First-principles data

- LaPd2O4 (space group I41/a): DFT (PBE) ΔE_f -1.58 eV/atom
- Rb₂Li₃In₃O₇ (space group P31m): r2SCAN meta-GGA ΔE_f -1.79 eV/atom
- AgVO3 (space group C2): DFT (PBE) ΔE_f -1.66 eV/atom
- Mn₃ZnN antiperovskite: r2SCAN meta-GGA ΔE_f -0.36 eV/atom
- VIBr₂ (space group P-1): r2SCAN+U+rVV10 ΔE_f -0.89 eV/atom
- Cs₂BaCaCl₆ (space group Fm-3m): HSE06 hybrid DFT ΔE_f -2.44 eV/atom
- CoVMoO6 (space group P42nm): r2SCAN+rVV10 ΔE_f -2.10 eV/atom
- SbPS2 (space group C2/c): r2SCAN+D4 ΔE_f -0.19 eV/atom
- Cs₂LiBS₃ (space group Pc): DFT (PBE) ΔE_f -1.06 eV/atom
- ZnMnPN₃ (space group P2₁): r2SCAN+rVV10 ΔE_f -0.64 eV/atom
- RbCu₄S₃ (space group P4/mmm): r2SCAN meta-GGA ΔE_f -0.53 eV/atom
- Rb4ScCr2F12 (space group I41md): r2SCAN+U ΔE_f -3.29 eV/atom
- KPd₂P₂ (space group P4/mmm), non-spin-polarized: r2SCAN+rVV10 ΔE_f -0.50 eV/atom
- γ-Co₂SiO₄: r2SCAN+U+rVV10 ΔE_f -2.04 eV/atom; vs experiment: Co2SiO4 (Pnma): formation enthalpy -353 kcal/mol (single crystal, 298 K)
- NaPd₆Pb (space group Fm-3m): DFT (PBE) ΔE_f -0.16 eV/atom
- Cr2O5 (space group C2/c): r2SCAN+U ΔE_f -1.60 eV/atom
- RhO(OH) (space group P2₁2₁2₁), non-spin-polarized: r2SCAN meta-GGA ΔE_f -1.02 eV/atom
- full-Heusler Fe₂TiSi: r2SCAN meta-GGA ΔE_f -0.53 eV/atom
- Cs₂Pd₃Se₄ (space group Fmmm): r2SCAN meta-GGA ΔE_f -0.87 eV/atom
- Li₂MnSiO₄ (space group P1): r2SCAN+U ΔE_f -2.61 eV/atom
- BaSrZrO₄ (space group Aem2): r2SCAN meta-GGA ΔE_f -3.38 eV/atom
- RbFeO₂ (space group Pna2₁): r2SCAN+U ΔE_f -1.78 eV/atom
- CaAl2Si2-type BaMg2As2 (space group P-3m1): HSE06 hybrid DFT ΔE_f -1.09 eV/atom
- fcc Ir: r2SCAN meta-GGA ΔE_f 0.00 eV/atom
- SrLaDyMgS₅ (space group Cmc2₁): DFT (PBE) ΔE_f -1.99 eV/atom
- BiF₃ (space group Cmcm): r2SCAN meta-GGA ΔE_f -2.59 eV/atom; vs experiment: BiF3 (phase not stated): formation enthalpy -217.6 kcal/mol (298 K)
- Hg₆B₈O₁₅ (space group C2/c): r2SCAN+rVV10 ΔE_f -1.86 eV/atom
- Sr₃Sn₅ (space group Cmcm): r2SCAN meta-GGA ΔE_f -0.63 eV/atom
- OsO₂ (space group C2/m): r2SCAN meta-GGA ΔE_f -0.95 eV/atom; vs experiment: OsO2 (P42/mnm): formation enthalpy -70.4 kcal/mol (298 K)
- YTl (space group P4/mmm): r2SCAN meta-GGA ΔE_f -0.47 eV/atom
- KLaF₄ (space group I4₁/amd): DFT (PBE) ΔE_f -3.71 eV/atom
- MgMnFeCl₆ (space group Pnn2): r2SCAN+U ΔE_f -1.64 eV/atom